the Cl-transfer step from adsorbed AlHCl2 to the W(110) surface, AlHCl2* → AlHCl* + Cl* was studied in harmonic transition-state theory on r2SCAN+rVV10//rev-vdW-DF2 (remark: the same calculation in rev-vdW-DF2 missed its lab check on barriers), where its log10(kf/s⁻¹) at 200 °C equals 12.5, its log10(kf/s⁻¹) at 300 °C equals 12.5, its log10(kf/s⁻¹) at 400 °C equals 12.5, its log10 of the backward rate constant in site⁻¹ s⁻¹ at 300 °C and unit coverages equals 8.8 and its log10 of the reaction probability per incident gas molecule at 300 °C equals 0.0.
Within harmonic transition-state theory on rev-vdW-DF2, splitting of chemisorbed CH2NH into adsorbed CH2N and a hydrogen adatom on Al-terminated θ-CuAl2(001) (remark: this method missed its lab check on barriers) is found to have a log10(kf/s⁻¹) at 200 °C of 0.7, a log10(kf/s⁻¹) at 300 °C of 3.0, a log10(kf/s⁻¹) at 400 °C of 4.5, a log10 of the backward rate constant in site⁻¹ s⁻¹ at 300 °C and unit coverages of 6.0 and a log10 of the reaction probability per incident gas molecule at 300 °C of 0.0.
Within harmonic transition-state theory on rev-vdW-DF2, surface decomposition of SiF2I2* to SiFI2* + F* on the Si termination of NbSi2(10-12) (remark: this method missed its lab check on barriers; a lower path, on which other bonds change too, may exist; DFT didn't follow the whole path) is found to have a log10(kf/s⁻¹) at 200 °C of 5.0, a log10(kf/s⁻¹) at 300 °C of 6.2, a log10(kf/s⁻¹) at 400 °C of 7.1, a log10 of the backward rate constant in site⁻¹ s⁻¹ at 300 °C and unit coverages of -1.1 and a log10 of the reaction probability per incident gas molecule at 300 °C of -6.3.
the reaction Ru(CH3NC(CH3)NCH2)(Me-amd)(CO)2* → Ru(Me-amd)(CO)2* + CH3NC(CH3)NCH2* on Ru(0001) (Me-amd: N,N'-dimethylacetamidinate) was studied in harmonic transition-state theory on r2SCAN+rVV10//rev-vdW-DF2 (remark: the same calculation in rev-vdW-DF2 missed its lab check on barriers; the barrier may be far too high, as the path may not begin at the reactant's lowest pose; no saddle, as the path falls straight to the products), where its log10(kf/s⁻¹) at 200 °C equals 9.8, its log10(kf/s⁻¹) at 300 °C equals 10.3, its log10(kf/s⁻¹) at 400 °C equals 10.7 and its log10 of the backward rate constant in site⁻¹ s⁻¹ at 300 °C and unit coverages equals 4.1.